Simulation summary

According to r2SCAN+rVV10, rhombohedral K3Nd4InTe8 (R-3m, no. 166) (temperature: 500) has a phonon thermal conductivity along the c axis at 500 K from r2SCAN Boltzmann transport calculations of 0.63 W m⁻¹ K⁻¹.
At the r2SCAN+rVV10 level, orthorhombic MgAl2SiN4 (Pmn2_1, no. 31) (temperature: 500) shows a phonon thermal conductivity along the c axis at 500 K from r2SCAN Boltzmann transport calculations of 55.01 W m⁻¹ K⁻¹.